DFT results

Calculations on a surface Al atom (bonded to 4 O, and to C of the adsorbate; 1.5 Å below the adsorbate-free surface's top heavy atom) beside reacted ZnEt2 (split into C2H5Zn (on O) and C2H5 (on Al)) on a-Al<sub>2</sub>O<sub>3</sub> with OH coverage of 7.2 nm⁻² (surface coverage 0.45 nm⁻²) with r²SCAN on r²SCAN+rVV10 geometries (remark: one small patch, and a learned potential made the glass; the surface is metastable, as it has a lower form; other products may be lower) yield an atoms-in-molecules (AIM) charge on Al in the ground state of 2.46 e and a Bader atomic charge q(Al) in the core-hole final state, hole charge counted of 2.76 e.